Calculated properties

compound  space group  case  method  remark  result
RbNaS  P4/nmm  (100) surface, 9.3 Å film  PET-OMAD-S (machine-learned potential)  -  surface energy 0.36 J/m2
Hf2TiV2S10  P-3m1  neutral antisite Ti on the vanadium sublattice, 45-atom simulation cell, with respect to the elemental phases  vdW-DF-C09  doubtful: it includes the strain energy of another functional's geometry  formation energy -1.59 eV
SnSi5C6  Pmm2  neutral C vacancy (site 1 of 4), simulation box of 72 atoms  N12  doubtful  net spin moment of the cell 0.158 μB; largest spin moment on one atom 0.012 μB
RhCoNiAl  I-4m2  substitutional Ga impurity at the Ni site, 1 out of 8  r2SCAN  doubtful: the cell's symmetry or starting geometry may have kept it from a lower structure  lattice constant a 4.109 Å; lattice constant c 5.810 Å; mean distance from the doped site to its 12 nearest neighbours 2.663 Å; change in volume per atom -0.023 %
(10-11) Nb7Rh6 surface  R-3m  13.3 Å thick film  r²SCAN+SOC  -  calculated band gap 0.00 eV
TiNbWAl9  Cm  -  HSE06  -  density of states within about 0.4 eV of the Fermi level 0.139 states/eV per atom
Pt2CuAl  P4/mmm  substitutional Ni impurity at the Al site, 1 out of 8  HSE06  -  substitution energy 2.90 eV
ZrPt2Ag  I4/mmm  substitutional Ga impurity at the Pt site, 1 out of 16  PBEsol  -  substitution energy 1.05 eV